Within PBEsol, rhombohedral B2NP (space group No. 160) (+3% (10-10) biaxial strain) (remark: without LO-TO splitting) is found to have a highest zone-center phonon of 910 cm⁻¹. tetragonal Li2BaZrO4 (space group No. 121) was studied in r²SCAN (remark: without LO-TO splitting), where its highest zone-center phonon equals 674 cm⁻¹. Within r²SCAN, tetragonal VPd2Pt (space group No. 123) (-2.4% (100) biaxial strain) (remark: without LO-TO splitting) is found to have a highest zone-center phonon of 230 cm⁻¹. cubic magnesium peroxide (-4.5% biaxial strain parallel to (001), zero out-of-plane strain) was studied in r²SCAN (remark: without LO-TO splitting), where its highest zone-center phonon equals 963 cm⁻¹. trigonal Zn2ZrN2 (space group No. 164) (constrained to the Mg2ZrN2 lattice) was studied in PET-OMAD-S (machine-learned potential) (remark: without LO-TO splitting), where its highest zone-center phonon equals 495 cm⁻¹. CaSnN2 (space group I-42d) was studied in r²SCAN (remark: without LO-TO splitting), where its highest zone-center phonon equals 666 cm⁻¹. Within PET-OMat-S (machine-learned potential), hexagonal CoPd5 (space group No. 189) (+0.75% (10-10) biaxial strain) (remark: without LO-TO splitting) is found to have a highest zone-center phonon of 209 cm⁻¹. orthorhombic Ga4NP3 (space group No. 38) was studied in PBEsol (remark: without LO-TO splitting), where its highest zone-center phonon equals 492 cm⁻¹. Within MEAM (force field), Mn4Fe3Ni (space group P4/mmm) (remark: without LO-TO splitting) is found to have a highest zone-center phonon of 291 cm⁻¹. Within PBEsol, orthorhombic Y2NiAg (space group No. 38) (constrained to the Y2PtAg lattice) (remark: without LO-TO splitting) is found to have a highest zone-center phonon of 175 cm⁻¹. monoclinic LaYTa2O8 (space group No. 3) (+2.4% biaxial strain parallel to (001), zero out-of-plane strain) was studied in PBEsol (remark: without LO-TO splitting), where its highest zone-center phonon equals 762 cm⁻¹. Within r²SCAN, rhombohedral ScZnPO (space group No. 166) (remark: without LO-TO splitting) is found to have a highest zone-center phonon of 540 cm⁻¹. orthorhombic Ta6NiPt3 (space group No. 38) (+0.75% (100) biaxial strain) was studied in r²SCAN (remark: without LO-TO splitting), where its highest zone-center phonon equals 182 cm⁻¹. Within CHGNet 0.3.0 (machine-learned potential), monoclinic AuAg2 (space group No. 12) (-0.75% (001) biaxial strain) (remark: without LO-TO splitting) is found to have a highest zone-center phonon of 125 cm⁻¹. Nb2Ge3 (space group I4/mmm) was studied in HSE06 (remark: without LO-TO splitting), where its highest zone-center phonon equals 226 cm⁻¹. monoclinic MgAgScTe3 (space group No. 8) was studied in HSE03 (remark: without LO-TO splitting), where its highest zone-center phonon equals 256 cm⁻¹. Within r²SCAN, α-B (space group R-3m) (+1.5% uniaxial strain along [11-20]) (remark: without LO-TO splitting) is found to have a highest zone-center phonon of 1186 cm⁻¹. PtPd2 (space group Cmcm) was studied in HSE06 (remark: without LO-TO splitting), where its highest zone-center phonon equals 217 cm⁻¹. Mn6InGaC2 (space group Fm-3m) (+1% uniaxial strain along [001]) was studied in PET-OMat-S (machine-learned potential) (remark: without LO-TO splitting), where its highest zone-center phonon equals 656 cm⁻¹. Within PBEsol, BaAuIn5 (space group P4/mmm) (remark: without LO-TO splitting) is found to have a highest zone-center phonon of 145 cm⁻¹. orthorhombic In3AlAs2Sb2 (space group No. 35) (under uniaxial strain of +1% in the [010] direction) was studied in SevenNet-l3i5 (machine-learned potential) (remark: without LO-TO splitting), where its highest zone-center phonon equals 309 cm⁻¹. tetragonal Bi2O2Te (bismuth oxytelluride) (space group No. 139) (-1.6% (001) biaxial strain) was studied in MACE-MPA-0 (machine-learned potential) (remark: without LO-TO splitting), where its highest zone-center phonon equals 416 cm⁻¹. Within Stillinger-Weber (force field), trigonal Cd5ZnSe4Te2 (space group No. 156) (remark: without LO-TO splitting) is found to have a highest zone-center phonon of 300 cm⁻¹. monoclinic Au2Ag5 (space group No. 12) was studied in EAM (force field) (remark: without LO-TO splitting), where its highest zone-center phonon equals 162 cm⁻¹.